DFT results

ScMnRhPt (F-43m)
functional: rMS-RPBEl
formation energy per atom: -0.82 eV per atom

TlIn₂H₃F₆ (C2/m)
functional: r²SCAN
direction-averaged optical dielectric constant: 2.657
n_∞ (orientational average): 1.630